PBE run on monoclinic ordered AlP0.25As0.75(010) in Cm, 6.0 Å film finished: surface energy σ = 0.79 J/m²
LDA run on tetragonal MgC2(001) in I4/mmm, 11.2 Å film finished: ionization energy = 7.01 eV
Stillinger-Weber (force field) run on rhombohedral ordered HgS0.2Se0.8 in R3m (remark: without LO-TO splitting) finished: maximum zone-center phonon frequency (no LO-TO splitting) = 335 cm^-1
SevenNet-l3i5 (machine-learned potential) run on tetragonal ordered Ge0.5Si2.5N4 in I-4, C(N) defect (next to 1 Ge and 2 Si), 1 in 16 finished: ΔE_sub = 2.89 eV